First-principles data

With HSE06 on r2SCAN geometries, we obtain for an O atom (bonded to 3 Ga; 3.41 Å from the defect) at interstitial H (charge +1; as a hydroxyl; nearest metals Ga at 2.3 Å, Ga at 2.4 Å, Ga at 2.7 Å, Ga at 3.0 Å and Ga at 3.0 Å) in amorphous In-Ga-Zn oxide (In:Ga:Zn = 1:4:1) (remark: such values missed their lab check; a learned potential made the glass) a ¹⁷O NMR quadrupolar coupling parameter C_Q of 6.57 MHz.
Calculations on an O atom (bonded to 3 Ga; 2.21 Å from the defect) at an O vacancy holding one H (charge +1; as H on metal; the missing O was bonded to 2 Ga and 1 Zn; nearest metals Ga at 1.5 Å, Ga at 2.1 Å, Zn at 2.3 Å, Ga at 3.3 Å and Ga at 3.4 Å) in amorphous gallium zinc oxide with an atomic Ga:Zn ratio of 1:1 with r2SCAN (remark: such values missed their lab check; a learned potential made the glass) yield a ¹⁷O NMR quadrupolar coupling parameter C_Q of 6.39 MHz and a η (EFG) of 0.26.
Calculations on an O atom (bonded to 3 In and 1 Zn; 2.94 Å from the defect) at an O vacancy holding one H (charge +1; as H on metal; the missing O was bonded to 2 In and 2 Zn; nearest metals Zn at 1.9 Å, In at 2.1 Å, In at 2.2 Å, Zn at 2.3 Å and Zn at 3.0 Å) in amorphous indium zinc oxide with an atomic In:Zn ratio of 1:1 with r2SCAN (remark: such values missed their lab check; a learned potential made the glass) yield a ¹⁷O NMR quadrupolar coupling parameter C_Q of -3.56 MHz and a η (EFG) of 0.84.
With LAK on r2SCAN geometries, we obtain for an O atom (bonded to 1 In and 2 Zn; 2.95 Å from the defect) at an O vacancy with one H 2.7 Å away (charge -1; as H on metal; the missing O was bonded to 2 In and 1 Ga; the metals nearest to the vacant site are In at 1.5 Å, Ga at 1.7 Å, In at 2.9 Å, Zn at 3.2 Å and In at 3.3 Å) in non-crystalline In–Ga–Zn oxide with [In]:[Ga]:[Zn] = 3:1:1 (remark: such values missed their lab check; a learned potential made the glass; metals trap two of the electrons, and in HSE06 such forms are almost never as stable as charge +1; includes a lasting rearrangement of the glass) a ¹⁷O NMR quadrupolar coupling parameter C_Q of 5.16 MHz.
Calculations on an O atom (bonded to 4 In; 2.52 Å from the defect) at interstitial H (charge -1; as H on metal; nearest metals In at 1.9 Å, In at 2.0 Å, Ga at 2.7 Å, In at 3.2 Å and In at 3.2 Å) in amorphous indium gallium oxide with an atomic In:Ga ratio of 3:1 with r2SCAN (remark: such values missed their lab check; a learned potential made the glass; usually not the lowest form at this charge; includes a lasting rearrangement of the glass) yield a ¹⁷O NMR quadrupolar coupling parameter C_Q of 2.63 MHz and a η (EFG) of 0.25.
With HSE06 on r2SCAN geometries, we obtain for an O atom (bonded to 1 In, 1 Ga and 1 Zn; 2.85 Å from the defect) at an O vacancy (charge +2; the missing O was bonded to 2 Ga and 1 Zn; nearest metals Zn at 2.2 Å, In at 2.5 Å, Ga at 2.7 Å, Ga at 3.0 Å and Zn at 3.2 Å) in non-crystalline In–Ga–Zn oxide with [In]:[Ga]:[Zn] = 2:3:1 (remark: such values missed their lab check; a learned potential made the glass) a ¹⁷O NMR quadrupolar coupling parameter C_Q of 6.35 MHz.
With r2SCAN, we obtain for an O atom (bonded to 4 Zn; 3.30 Å from the defect) at an O vacancy (charge +2; the missing O was bonded to 1 In and 3 Zn; nearest metals Zn at 1.8 Å, In at 2.5 Å, Zn at 2.5 Å, Zn at 2.6 Å and In at 3.3 Å) in amorphous In-Zn oxide (In:Zn = 1:2) (remark: such values missed their lab check; a learned potential made the glass; includes a lasting rearrangement of the glass; the sign means little, as η is near 1) a ¹⁷O NMR quadrupolar coupling parameter C_Q of 1.84 MHz and a η (EFG) of 0.91.
Calculations on an O atom (bonded to 1 In and 2 Ga; to 2 In and 2 Ga without the defect; 3.20 Å from the defect) at an O vacancy holding two H (charge 0; as two H on metals; the missing O was bonded to 2 In and 1 Ga; nearest metals Ga at 1.9 Å, Ga at 2.7 Å, In at 2.9 Å, Ga at 3.2 Å and In at 3.3 Å) in amorphous In-Ga oxide (In:Ga = 1:2) with HSE06 on r2SCAN geometries (remark: such values missed their lab check; a learned potential made the glass) yield a ¹⁷O NMR quadrupolar coupling parameter C_Q of 4.32 MHz.